Calculated properties

transition-state theory on HSE06-D3(BJ)//r2SCAN+rVV10 gives the reaction O-H* + HfCp2Me2 → O-Hf(C5H5)Me2* + CpH (HfCp2Me2 = bis(cyclopentadienyl)dimethylhafnium) on amorphous SiO2 with 4.1 OH per nm² (1.45 nm² cell, gas at 10 Pa) (remark: r2SCAN+rVV10 missed its lab check on sticking probabilities; one patch of a glass that a learned potential made; the saddle may be that of another motion; the slab has a lower form; with estimated vibrations) a log₁₀ of the net reaction rate per surface site (s⁻¹) at 150 °C, side reactions ignored of -6.9, a log₁₀ of the net reaction rate per surface site (s⁻¹) at 250 °C, side reactions ignored of -5.3, a log₁₀ of the net reaction rate per surface site (s⁻¹) at 350 °C, side reactions ignored of -4.7 and a log₁₀ of the net reaction rate per surface site (s⁻¹) at 450 °C, side reactions ignored of -4.3.
r2SCAN+rVV10 on rev-vdW-DF2 geometries gives an ordered monolayer of the thiol C10H5F17S (R-SH → RS* + H*, R = 1H,1H,2H,2H-perfluorodecyl, H* on a surface anion) on pristine (111) face of Cu2O (coverage 2.15 molecules nm⁻², 2 per surface cell) (remark: not checked against measurements; a non-stoichiometric surface may be more stable; includes a rearrangement of the surface) a reaction energy per molecule relative to the uncoated surface and gas-phase molecules (negative = favorable) of -3.06 eV.
r²SCAN predicts that hexagonal Au2Ga2In in P6_3/mmc, no. 194 (remark: not checked against measurements) has an Au s-orbital share of the PDOS at E_F of 3 %, an Au p-state weight in the summed PDOS at E_F of 5 %, an Au d-state weight in the summed PDOS at E_F of 11 %, an In s-orbital share of the PDOS at E_F of 5 %, an In p-state weight in the summed PDOS at E_F of 21 % and a Ga s-orbital share of the PDOS at E_F of 10 %.
HSE predicts that Ni on Al's site in InAl7N8 in Cm (an ordered alloy, on the 2a site with 4 N neighbours at a mean 1.91 Å) (remark: this method missed its lab check) has a highest stable charge state of 1 e.
r2SCAN+rVV10 predicts that the band of the antisymmetric N-H stretch of weakly hydrogen-bonded NH2 bonded to Si (3 modes per cell) at the reacting site before the step N-H* + HfCp(NMe2)3 → N-Hf(C5H5)(NMe2)2* + HNMe2 on β-Si3N4(0001) functionalized with NH2 at 6.0/nm² and NH at 6.0/nm² (cell area 1.5 nm²) has a mean length of the bonds involved in the stretch of 1.011 Å, a Cartesian harmonic force constant k coupling the two atoms along their bond of 41.8 eV/Å² and a H···N H-bond distance of 2.24 Å.
rev-vdW-DF2 predicts that the surface reaction MoO(NH3)(ads) → MoO(NH2)(ads) + H(ads) on the Mo/N-terminated (001) plane of β-Mo2N (remark: this method puts whole depositions too far uphill) has a ΔE of reaction with adsorbates at infinite separation of -1.26 eV.
HSE06 ΔSCF on r2SCAN+rVV10 geometries predicts that a C atom (bonded to 3 H and Si; one of 3 alike) of intact adsorbed trimethyl(pyrrolidino)silane on hydroxylated m-HfO2(-111) with terminal and bridging OH coverages of 2.3 and 2.3 nm⁻² (adsorption density 0.76 nm⁻²) (remark: its lab check passed, but had no case like this) has a C 1s binding energy (referenced to the vacuum level of the adsorbate-free surface, calibrated to one measured line) of 289.28 eV.
binary-encounter-Bethe (BEB) theory on Hartree-Fock orbitals with an ωB97M-V threshold predicts that gaseous SiF2Br (name: bromodifluorosilyl radical) (remark: not checked against measurements) has a total electron ionization cross section at 10 eV of 0.0307 Å², a total electron ionization cross section at 12 eV of 0.204 Å², a total electron ionization cross section at 15 eV of 0.990 Å², a total electron ionization cross section at 20 eV of 2.45 Å², a total electron ionization cross section at 30 eV of 4.94 Å² and a total electron ionization cross section at 50 eV of 7.13 Å².